DFT results

Formula	Case	Method	Principal ¹³C hyperfine coupling constant of smallest magnitude [MHz]	Principal ¹³C hyperfine coupling constant of intermediate magnitude [MHz]	Largest-magnitude principal value of the ¹³C hyperfine tensor [MHz]	Part of the ¹³C hyperfine constant a<sub>iso</sub> due to core-electron spin polarization [MHz]
4H-SiC	Si-site Al complexed with a missing C atom (Al<sub>Si</sub>–v<sub>C</sub>), 4H polytype, charge -2, spin 1/2, on the hexagonal site of Si and the quasi-cubic site of C, about Cs symmetry, nucleus: C with 4 Si at 1.85 to 1.91 Å, 3.73 Å from the atom with the most spin, mean of 2 alike	HSE06 hybrid DFT	1.46	2.00	4.79	-0.98